Simulation summary

We ran MACE-MPA-0 (machine-learned potential) on a neutral vacancy on the Sn sublattice in tetragonal SnO (32-atom cell, O-rich) (remark: doubtful: it includes the strain energy of another functional's geometry) and found that its formation energy is -1.24 eV.
When a neutral K interstitial in K4NaCl5 in I4/m (30-atom cell, from the pure elements) is calculated with MACE-MPA-0+D3(BJ) (machine-learned potential), the formation energy is 0.44 eV.
We ran SevenNet-0 (machine-learned potential) on a neutral interstitial O atom in GeSe2 in P-3m1 (27-atom cell, Se-rich) (remark: doubtful: it includes the strain energy of another functional's geometry) and found that its formation energy is -0.24 eV.
When a neutral S vacancy (next to 3 Cd and 1 Zn) in CdZn2S3 in P3m1 (24-atom cell, from the pure elements) is calculated with PET-OMat-S (machine-learned potential), the formation energy is 2.07 eV.
We ran MACE-MPA-0 (machine-learned potential) on a neutral vacancy on the O sublattice (next to 1 Ga and 2 Sc) in Ga3ScO6 in Cm (30-atom cell, from the pure elements) and found that its formation energy is 5.14 eV.
We ran DFT-PBE on a neutral vacancy on the Si sublattice (site 4 of 4) in GeSi4C in P3m1 (24-atom cell, from the pure elements) (remark: doubtful: it includes the strain energy of another functional's geometry) and found that its formation energy is 1.14 eV.
We ran SevenNet-0 (machine-learned potential) on a neutral Si antisite on the Fe site in epsilon-FeSi (32-atom cell, Si-rich) and found that its formation energy is -0.09 eV.
When a neutral Ga antisite on the P site in ordered Al0.5Ga0.5P in P-4m2 (32-atom cell, from the pure elements) is calculated with DFT-PBE, the formation energy is 3.20 eV.
We ran SevenNet-0+D3(BJ) (machine-learned potential) on a neutral P antisite on the As site (site 4 of 5) in In6PAs5 in Cm (36-atom cell, from the pure elements) and found that its formation energy is 0.00 eV.
We ran MACE-MPA-0 (machine-learned potential) on a neutral Se antisite on the Te site in ordered MoSe1.5Te0.5 in P3m1 (24-atom cell, from the pure elements) (remark: doubtful: it includes the strain energy of another functional's geometry) and found that its formation energy is -0.82 eV.
When a neutral N vacancy in rock-salt HfN in Fm-3m (32-atom cell, Hf-rich) is calculated with rVV10 (remark: doubtful: it includes the strain energy of another functional's geometry), the formation energy is -0.36 eV.
We ran DFT-PBEsol on a neutral Sn-on-Ge antisite (next to 1 Si and 3 Sn) in Sn2GeSi in P3m1 (32-atom cell, from the pure elements) and found that its formation energy is 0.26 eV.
When a neutral vacancy on the N sublattice (next to 1 Si) in Hf3Si3N8 in R3 (28-atom cell, from the pure elements) is calculated with PET-OMat-S (machine-learned potential), the formation energy is 3.05 eV.
We ran DFT-PBEsol on a neutral vacancy on the In sublattice in InKTe2 in I4/mcm (32-atom cell, from the pure elements) and found that its formation energy is 3.45 eV.
We ran DFT (LDA) on a neutral Ga antisite on the Al site (site 2 of 4) in ordered Ga0.2Al0.8Sb in R3m (40-atom cell, from the pure elements) (remark: doubtful: it includes the strain energy of another functional's geometry) and found that its formation energy is 0.13 eV.
When a neutral Sn-on-Zn antisite in ZnSnN2 in R3m (28-atom cell, from the pure elements) is calculated with DFT-PBEsol, the formation energy is 0.70 eV.